Simulation summary

crystal	case	functional	remark	result
wurtzite AlN with Y on 4.17% of the cation sites	stress-free, one quasi-random Al46Y2N48 cell, uniform polarization reversal through the layered hexagonal structure	HSE06 on r²SCAN+rVV10 geometries	not checked against measurements	polarisation switching barrier 221.0 meV per formula unit
bare TiN(100)	reaction MoF6 → MoF6* (between the inhibitors) at a full inhibitor layer of aniline (bound by aniline → C6H6N* + ½ H2; 4.5 per nm²), 1.78 nm² cell	optB88-vdW//r²SCAN+rVV10	not checked against measurements	ΔEr for forming the adsorbed products from the non-interacting reactants -1.67 eV
hydrogenated amorphous silicon carbonitride (a-SiCN:H, 21 at.% H, Si46N32C26H28 cell)	one Xe atom, diffusion bottleneck in a single cell, its center 2.21 Å from the closest atom of the guest-free glass, closest contact d(Xe–H) = 2.54 Å	rev-vdW-DF2 on r²SCAN+rVV10 geometries	not checked against measurements; the glass is a bond-switching model; bonds of the glass change; the gas only turns or shifts at the saddle	activation energy for permeation, from the gas phase to the top of the easiest path through the glass 4.54 eV
gas-phase EI fragmentation pathway PHF + e⁻ → PH + F⁺ + 2e⁻	-	ωB97M-V//ωB97X-D3(BJ)	not checked against measurements	thermochemical reaction threshold ΔE(0 K) 22.20 eV
an isolated pair of neutral Ne and Zn atoms	lowest electronic state found, relative to the separate atoms	scalar-relativistic CCSD(T)	not checked against measurements	pair potential V(r) at r = 0.15 Å 10107.4 eV; pair potential V(r) at r = 0.2 Å 5764.8 eV; pair potential V(r) at r = 0.25 Å 3661.8 eV; pair potential V(r) at r = 0.3 Å 2441.4 eV; pair potential V(r) at r = 0.35 Å 1640.7 eV; pair potential V(r) at r = 0.4 Å 1134.0 eV
gas-phase oxidative addition Rh(MeCp) + Si2H6 → Rh(MeCp)(SiH3)2	-	ωB97M-V//ωB97X-D3(BJ)	this method missed its lab check on activation energies	ΔHTS (T = 298 K, triplet, step 2/2, rel. to separated reactants) -129.7 kJ/mol
amorphous InGaZnO4	In atom (neighbours O at 2.06, 2.09, 2.11, 2.17 and 2.18 Å; nearest metal Ga at 2.91 Å; 2.55 Å from the defect) at interstitial H (charge +1; as a hydroxyl; nearest metals In at 2.6 Å, In at 2.6 Å, In at 2.8 Å, Ga at 3.3 Å and In at 3.3 Å)	LAK on r²SCAN geometries	such values missed their lab check, which had only other elements; a learned potential made the glass	nuclear quadrupole interaction constant C_Q(¹¹⁵In) 283 MHz; electric field gradient asymmetry parameter 0.53
the gas-phase dissociation SiHBrI2⁻ → SiBrI2⁻ + H	-	ωB97M-V//ωB97X-D3(BJ)	not checked against measurements	dissociation energy D_0 1.67 eV